Computed values

[r²SCAN] Ti5NbIr6 [Immm]: ρλ along the worst axis = 23.8 ×10⁻¹⁶ Ω m²
[r²SCAN] Sr2RuZn6 [P-3m1]: ρλ along the worst axis = 21.2 ×10⁻¹⁶ Ω m²
[r²SCAN] Mg2CoRuGe2 [Ibam]: ρλ along the worst axis = 163 ×10⁻¹⁶ Ω m²
[r²SCAN] LaScPd2Ge2 [P-3m1]: ρλ along the worst axis = 19.2 ×10⁻¹⁶ Ω m²
[r²SCAN] HfGa [Cmcm]: ρλ along the worst axis = 30.5 ×10⁻¹⁶ Ω m²
[r²SCAN] MnNi4Ga3 [R-3m]: ρλ along the worst axis = 15.9 ×10⁻¹⁶ Ω m², transport spin polarization Pt = 35 %
[r²SCAN] Ca3Sc2TaN6 [C2/m]: ρλ along the worst axis = 27.5 ×10⁻¹⁶ Ω m²
[r²SCAN] CaCu2Zn2 [I4/mmm]: ρλ along the worst axis = 17.6 ×10⁻¹⁶ Ω m²
[r2SCAN+rVV10] La6IrP2S3 [C2/m]: ρλ along the worst axis = 74.0 ×10⁻¹⁶ Ω m²
[r²SCAN] V6W5Mo [Immm]: ρλ along the worst axis = 6.82 ×10⁻¹⁶ Ω m²
[r²SCAN] Y6AlS4 [Cmcm]: ρλ along the worst axis = 49.5 ×10⁻¹⁶ Ω m²
[r2SCAN+rVV10] Ba8RhCu2 [C2/m]: ρλ along the worst axis = 87.1 ×10⁻¹⁶ Ω m², transport spin polarization Pt = -3 %